intermediate in the aqueous cleavage of the Si-Si bond of Si(OH)3-SiH2PH2 (a cluster model of phosphorus-doped silicon) by F⁻, 3 further explicit waters, etchant at 1 mol/L, associative path; at this point: adduct by B3LYP-D4/C-PCM → Si–Si distance to the leaving group 2.355 Å, length of the new Si-F bond 1.785 Å, entering group–reaction centre–leaving group bond angle 88 degrees
wurtzite gallium mononitride in P63mc, hexagonal, Fe–Ge complex (Fe_Ga–Ge_Ga), charge +1, spin 5/2, about Cs symmetry, nucleus: N with 3 Ga at 1.94 to 1.95 Å and 1 Fe at 1.95 Å, 1.95 Å from the atom with the most spin, mean of 2 alike by PBEsol on HSE06 geometries → ¹⁴N Fermi contact hyperfine constant 4.12 MHz, axial part b of the ¹⁴N hyperfine interaction (A∥ = a_iso + 2b) 0.99 MHz, C_Q(¹⁴N) -0.73 MHz, Voronoi spin population of the atom 0.210 electrons
zinc-blende GaAs in F-43m, Be on Ga's site next to a vacancy of As, charge -1, spin 1/2, about Cs symmetry, nucleus: Ga with 3 As at 2.51 to 2.64 Å and 1 Ga at 2.85 Å, 3.55 Å from the atom with the most spin, mean of 2 alike by DFT-HSE06 (remark: this charge is never the stable one) → Voronoi spin population of the atom 0.045 electrons, s contribution to the site's PAW-sphere spin magnetisation 0.013 electrons, PAW-sphere p spin population of the atom 0.009 electrons, d contribution to the site's PAW-sphere spin magnetisation 0.007 electrons
amorphous Ga-Zn mixed oxide with a molar Ga-to-Zn ratio of 2:1, Ga atom (bonded to 4 O; 3.28 Å from the defect) at an O vacancy holding two H (charge 0; as two H on metals; the missing O was bonded to 2 Ga and 1 Zn; nearest metals Ga at 1.7 Å, Ga at 1.9 Å, Zn at 2.0 Å, Zn at 3.0 Å and Ga at 3.1 Å) by DFT-r2SCAN (remark: such values missed their lab check; a learned potential made the glass) → C_Q(⁷¹Ga) -16.5 MHz, asymmetry parameter η of the electric field gradient tensor 0.66
cubic BAs in F-43m, Ca on B's site by DD-RSH-CAM (remark: this method missed its lab check on levels) → ZPL position for electron capture by a center of charge 0 1.05 eV, structural relaxation energy after a defect of charge 0 captures an electron 0.22 eV, mean phonon energy of the q → q − 1 electron-capture transition with q = 0 33 meV, classical barrier for electron capture by multiphonon emission at a center of charge 0 0.80 eV, E_em (radiative e⁻ capture, initial charge 0) 0.83 eV, 300 K emission peak width (FWHM) for capture of a CBM electron by the 0 charge state 0.27 eV
Si(OCH3)4 + PH3 → CH3OSi(OCH3)(PH2)OCH3 + CH3OH protolysis transition state in the gas phase, reaction path with spin multiplicity 1 by ωB97X-D3(BJ) → d(H–O) of the forming bond 1.05 Å, H–O Mayer bond order (forming bond) 0.65
gaseous AlCpH2, name: (cyclopentadienyl)dihydridoaluminium by binary-encounter-Bethe (BEB) theory on G0W0 levels//ωB97X-D3(BJ) (remark: not checked against measurements) → total EI cross section (10 eV) 0.311 Å², total EI cross section (12 eV) 1.17 Å², total EI cross section (15 eV) 3.08 Å², total EI cross section (20 eV) 6.67 Å², total EI cross section (30 eV) 11.6 Å², total EI cross section (50 eV) 15.2 Å²
cubic Pd (palladium) in Fm-3m, cubic, interstitial P atom, lowest-energy site, P coordinated by 6 Pd, relative to gas-phase P2 by r2SCAN+rVV10 on rescaled r2SCAN geometries (remark: not checked against measurements; run without spin, though r2SCAN would give the crystal moments) → energy of solution ΔE_sol (ZPE not included) -2.32 eV, E_sol incl. r2SCAN ZPE -2.27 eV
cubic Y2O3 in Ia-3, N on O's site next to N on O's site, charge +1, spin 1/2, about C2 symmetry, nucleus: O with 4 Y at 2.23 to 2.34 Å, 4.63 Å from the atom with the most spin, mean of 4 alike by DFT-HSE06 → isotropic part of the ¹⁷O hyperfine tensor -2.43 MHz, anisotropic ¹⁷O hyperfine coupling constant b (A∥ = a + 2b) -0.73 MHz, ¹⁷O quadrupolar coupling constant C_Q -0.83 MHz, η_Q 0.57, Voronoi spin population of the atom 0.004 electrons, PAW-sphere p spin population of the atom 0.004 electrons
the aqueous cleavage of the Ge-O bond of Ge(OH)F2-OSiH3 (a cluster model of SiGe's oxide) by F⁻, 3 further explicit waters, etchant at 1 mol/L, an alternative to the lowest path found, associative path by ωB97M-V/C-PCM//B3LYP-D4 (remark: this method missed its lab check) → Gibbs energy of activation at 25 °C taken as the largest increase from the reactants or any preceding minimum 39.5 kJ mol⁻¹
gaseous HfH3(SH), name: trihydrido(sulfanyl)hafnium by binary-encounter-Bethe (BEB) theory on G0W0 levels//ωB97X-D3(BJ) (remark: not checked against measurements) → total EI cross section (12 eV) 0.561 Å², total EI cross section (15 eV) 2.48 Å², total EI cross section (20 eV) 5.31 Å², total EI cross section (30 eV) 8.48 Å², total EI cross section (50 eV) 10.3 Å², total EI cross section (70 eV) 10.4 Å²
the transition state of the gas-phase protolysis RuCl2(CO)3 + N2H4 → Ru(NH2NH)Cl(CO)3 + HCl, singlet path, step 2 of 2 by ωB97X-D3(BJ) → imaginary frequency ν‡ (absolute value) 230 cm-1, overall charge on the first reactant's atoms by Hirshfeld (stockholder) partitioning -0.11 e